Simulation summary

Formula, System, Theory, Remark, Result
clean GaAs(110), "C atom (bonded to 3 H and Ga; C-Ga 1.96 Å) of intact adsorbed GaMe3, coverage 0.74 × 10¹⁴ cm⁻²", r²SCAN ΔSCF on r²SCAN+rVV10 geometries, "its lab check passed, but had no case like this; at best metastable, as a reacted form is lower", "C 1s binding energy (referenced to the vacuum level of the adsorbate-free surface, calibrated to one measured line) 288.16 eV"
"SiO2(101) (α-cristobalite, single SiOH: 4.9 nm⁻²)", "C atom (in C4H13N2O3Si; bonded to 3 H and N; one of 4 alike) of the adsorbed product of the step O-SiH(NMe2)2* + O3 → O-Si(NMe2)2(OOOH)* (earlier: SiH(NMe2)3 binds at O-H and loses NMe2 as HNMe2), coverage 0.61 × 10¹⁴ cm⁻²", HSE06 ΔSCF on r²SCAN+rVV10 geometries, "its lab check passed, but had no case like this; the product may have lower forms", "C 1s binding energy (referenced to the vacuum level of the adsorbate-free surface, calibrated to one measured line) 291.20 eV"
bare AlN(10-10), "C atom (bonded to H, 2 C and N; one of 2 alike) of intact adsorbed SiH3(NiPr2), coverage 1.08 per nm²", r²SCAN ΔSCF on r²SCAN+rVV10 geometries, "its lab check passed, but had no case like this; at best metastable, as a reacted form is lower", "C 1s binding energy (referenced to the vacuum level of the adsorbate-free surface, calibrated to one measured line) 291.41 eV"
amorphous Al2O3 with 7.2 F per nm², "C atom (bonded to 2 F and C; C-F 1.30 Å, C-C 1.34 Å) of intact adsorbed hexafluorobutadiene, coverage 0.90 per nm²", r²SCAN ΔSCF on r²SCAN+rVV10 geometries, "its lab check passed, but had no case like this; one small patch, and a learned potential made the glass; the surface is metastable, as it has a lower form", "C 1s binding energy (referenced to the vacuum level of the adsorbate-free surface, calibrated to one measured line) 296.44 eV"
(001)-oriented anatase TiO2 after surface hydroxylation (4.7 × 10¹⁴ terminal OH groups/cm²), "C atom (bonded to 3 H and Al; one of 3 alike) of intact adsorbed AlMe3, coverage 0.78 × 10¹⁴ cm⁻²", r²SCAN ΔSCF on r²SCAN+rVV10 geometries, "its lab check passed, but had no case like this; the real surface's full reconstruction is left out; at best metastable, as a reacted form is lower", "C 1s binding energy (referenced to the vacuum level of the adsorbate-free surface, calibrated to one measured line) 288.05 eV"
bare Cu2O(111), "C atom (bonded to H, 2 C and Ru, and to Cu of the surface; one of 2 alike) of intact adsorbed Ru(EtCp)2, coverage 0.81 per nm²", r²SCAN ΔSCF on r²SCAN+rVV10 geometries, "its lab check passed, but had no case like this; another termination may be more stable; the surface is metastable, as it has a lower form", "C 1s binding energy (referenced to the vacuum level of the adsorbate-free surface, calibrated to one measured line) 290.16 eV"
bare (10-10) β-Si3N4, "C atom (in C2H5; bonded to 2 H and C, and to Si of the surface) of reacted ZnEt2 (split into C2H5Zn (on N) and C2H5 (on Si)), coverage 0.76 × 10¹⁴ cm⁻²", r²SCAN ΔSCF on r²SCAN+rVV10 geometries, "its lab check passed, but had no case like this; other products may be lower", "C 1s binding energy (referenced to the vacuum level of the adsorbate-free surface, calibrated to one measured line) 289.87 eV"
hydroxylated m-HfO2(-111) slab with 2.3 singly coordinated and 2.3 bridge-bonded OH groups per nm² of surface, "C atom (in C8H19N2OW; bonded to N and 3 C; one of 2 alike) of the adsorbed product of the step O-W(NtBu)2(NMe2)* + H2O → O-W(NtBu)2(OH)* + HNMe2 (earlier: W(NtBu)2(NMe2)2 binds at O-H and loses NMe2 as HNMe2), coverage 0.76 × 10¹⁴ cm⁻²", PBEsol ΔSCF on r²SCAN+rVV10 geometries, "its lab check passed, but had no case like this; the product may have lower forms", "C 1s binding energy (referenced to the vacuum level of the adsorbate-free surface, calibrated to one measured line) 291.01 eV"
hydroxylated hexagonal La2O3(0001) (10.0 OH/nm²), "C atom (in C6H16N2Zr; bonded to 3 H and N; one of 2 alike) of the adsorbed product of the step O-H* + O-Zr(NEtMe)3* → (O)2Zr(NEtMe)2* + HNEtMe (earlier: Zr(NEtMe)4 binds at O-H and loses NEtMe as HNEtMe), coverage 0.83 × 10¹⁴ cm⁻²", r²SCAN ΔSCF on r²SCAN+rVV10 geometries, "its lab check passed, but had no case like this; one of several forms of this termination; the surface is metastable, as it has a lower form; the product may have lower forms; a little less sure, as it converged slowly", "C 1s binding energy (referenced to the vacuum level of the adsorbate-free surface, calibrated to one measured line) 289.03 eV"
clean InP(110), "C atom (bonded to H, O and 2 C) of intact adsorbed iPrOH, coverage 0.68 × 10¹⁴ cm⁻²", HSE06 ΔSCF on r²SCAN+rVV10 geometries, "its lab check passed, but had no case like this", "C 1s binding energy (referenced to the vacuum level of the adsorbate-free surface, calibrated to one measured line) 291.88 eV"
pristine iridium (111) substrate, "C atom (in C2H6N; bonded to 3 H and N; one of 2 alike) of the adsorbed product of the step Ti(NMe2)4 → Ti(NMe2)3* + NMe2*, coverage 0.98 × 10¹⁴ cm⁻²", PBEsol ΔSCF on r²SCAN+rVV10 geometries, "its lab check passed, but had no case like this; the product may have lower forms", "binding energy of the C 1s photoemission line (zero at the Fermi level, calibrated using one measured line) 285.04 eV"
bare W(110), "C atom (bonded to 3 H and C; one of 4 alike) of intact adsorbed SiH3(NiPr2), coverage 0.88 per nm²", r²SCAN ΔSCF on r²SCAN+rVV10 geometries, "its lab check passed, but had no case like this; partly dissociated, with a bond stretched by over 18%; at best metastable, as a reacted form is lower; the hole is probably overscreened in this small cell", "binding energy of the C 1s photoemission line (zero at the Fermi level, calibrated using one measured line) 284.98 eV"
hydrogen-passivated Si(100)-2×1 surface with a single H on every dimer atom, "C atom (in C9H17N2Zr; bonded to 3 H and N; one of 4 alike) of the adsorbed product of the step Si-H* + ZrCp(NMe2)3 → Si-Zr(C5H5)(NMe2)2* + HNMe2, coverage 0.85 × 10¹⁴ cm⁻²", PBEsol ΔSCF on r²SCAN+rVV10 geometries, "its lab check passed, but had no case like this; the product may have lower forms", "C 1s binding energy (referenced to the vacuum level of the adsorbate-free surface, calibrated to one measured line) 290.52 eV"
hydroxylated monoclinic ZrO2(-111) surface (4.5 bridging OH/nm²), "C atom (in C3H9NOZr; bonded to 2 H, N and C) of the adsorbed product of the step (O)2Zr(NEtMe)2* + H2O → (O)2Zr(NEtMe)(OH)* + HNEtMe (earlier: Zr(NEtMe)4 binds at O-H and loses NEtMe as HNEtMe, then the grafted group loses NEtMe as HNEtMe to another O-H), coverage 0.75 × 10¹⁴ cm⁻²", r²SCAN ΔSCF on r²SCAN+rVV10 geometries, "its lab check passed, but had no case like this; the product may have lower forms", "C 1s binding energy (referenced to the vacuum level of the adsorbate-free surface, calibrated to one measured line) 290.30 eV"
pristine molybdenum (110) substrate, "C atom (bonded to O and Cr; one of 3 alike) of intact adsorbed Cr(CO)6, coverage 0.89 × 10¹⁴ cm⁻²", RPBE ΔSCF on r²SCAN+rVV10 geometries, "its lab check passed, but had no case like this", "binding energy of the C 1s photoemission line (zero at the Fermi level, calibrated using one measured line) 285.94 eV"
pristine aluminum (111) substrate, "C atom (in C6MoO5; bonded to Mo, and to 3 Al of the surface) of reacted Mo(CO)6 (split into C6MoO5 (on Al) and O (on Al)), coverage 0.91 × 10¹⁴ cm⁻²", r²SCAN ΔSCF on r²SCAN+rVV10 geometries, "its lab check passed, but had no case like this; other products may be lower", "binding energy of the C 1s photoemission line (zero at the Fermi level, calibrated using one measured line) 281.37 eV"
"bare diamond(100), with symmetric dimers (2×1)", "surface C atom (bonded to 3 C, and to C of the adsorbate; 0.1 Å above the adsorbate-free surface's top heavy atom; one of 4 alike) beside intact adsorbed pyridine, coverage 0.99 per nm²", PBEsol ΔSCF on r²SCAN+rVV10 geometries, -, "C 1s binding energy (referenced to the vacuum level of the adsorbate-free surface, calibrated to one measured line) 290.45 eV; C 1s binding energy shift relative to the substrate peak -0.61 eV"
pristine titanium (0001) substrate, "C atom (in C3H7Si; bonded to 3 H and Si) of reacted SiMe3Cl (split into C3H7Si (on Ti), 2 × H (on Ti) and Cl (on Ti)), coverage 0.84 × 10¹⁴ cm⁻²", PBEsol ΔSCF on r²SCAN+rVV10 geometries, "its lab check passed, but had no case like this; other products may be lower", "binding energy of the C 1s photoemission line (zero at the Fermi level, calibrated using one measured line) 284.45 eV"
clean 4H-SiC(11-20) surface, "surface C atom (bonded to C and 3 Si; 0.1 Å above the adsorbate-free surface's top heavy atom) beside adsorbed atomic O, coverage 0.93 × 10¹⁴ cm⁻²", PBEsol ΔSCF on r²SCAN+rVV10 geometries, a bond of the surface opens, "C 1s binding energy (referenced to the vacuum level of the adsorbate-free surface, calibrated to one measured line) 289.71 eV; C 1s binding energy shift relative to the substrate peak 1.61 eV"
"GaN(10-10), with one F on each top Ga and one H on each top N", "C atom (in C3H9Si; bonded to 3 H and Si; one of 3 alike) of reacted SiMe3Cl (split into C3H9FSi (with F from the slab, with no bond to the surface) and Cl (on Ga)), coverage 1.01 × 10¹⁴ cm⁻²", PBEsol ΔSCF on r²SCAN+rVV10 geometries, "its lab check passed, but had no case like this; other products may be lower", "C 1s binding energy (referenced to the vacuum level of the adsorbate-free surface, calibrated to one measured line) 289.89 eV"
clean c-TaN(100) with a distorted structure, "C atom (bonded to H, 2 C and Mg, and to Ta of the surface; C-C 1.42 to 1.43 Å, C-Mg 2.38 Å, C-surface Ta 2.81 Å) of intact adsorbed MgCp2, coverage 0.65 × 10¹⁴ cm⁻²", PBEsol ΔSCF on r²SCAN+rVV10 geometries, "its lab check passed, but had no case like this; the thin slab distorts; the surface is metastable, as it has a lower form; partly dissociated, with a bond stretched by over 18%; the slab is probably too thin, so it may be 0.4 eV off", "binding energy of the C 1s photoemission line (zero at the Fermi level, calibrated using one measured line) 285.09 eV"
"fluorinated wurtzite ZnO(10-10), with 11.9 F per nm²", "C atom (in C2H6In; bonded to 3 H and In; C-In 2.13 Å) of reacted InMe3 (split into C2H6In (on F and O) and CH3 (on Zn)), coverage 0.75 per nm²", r²SCAN ΔSCF on r²SCAN+rVV10 geometries, "its lab check passed, but had no case like this; the surface is metastable, as it has a lower form; other products may be lower", "C 1s binding energy (referenced to the vacuum level of the adsorbate-free surface, calibrated to one measured line) 289.91 eV"
"Ge(100)-p(2×2) (clean, buckled dimers)", "C atom (bonded to H and 2 C; one of 2 alike) of intact adsorbed MgCp2, coverage 0.78 × 10¹⁴ cm⁻²", PBEsol ΔSCF on r²SCAN+rVV10 geometries, "its lab check passed, but had no case like this; partly dissociated, with a bond stretched by over 18%; less sure, as electrons probably drifted into a level that the hole pulls down", "C 1s binding energy (referenced to the vacuum level of the adsorbate-free surface, calibrated to one measured line) 288.89 eV"
clean RuAl(110), "C atom (bonded to H, C and 2 Co, and to Al of the surface) of intact adsorbed dicobalt hexacarbonyl tert-butylacetylene, coverage 1.00 × 10¹⁴ cm⁻²", PBEsol ΔSCF on r²SCAN+rVV10 geometries, "its lab check passed, but had no case like this; partly dissociated, with a bond stretched by over 18%; at best metastable, as a reacted form is lower", "binding energy of the C 1s photoemission line (zero at the Fermi level, calibrated using one measured line) 284.16 eV"